r2SCAN+U run on Ni5Ca6O15 (space group P21), T/K = 300 finished: median mean free path of heat-carrying phonons = 20 nm, median group velocity vg of the heat carriers = 3.4 km s⁻¹, median relaxation time τ of the heat carriers = 5.7 ps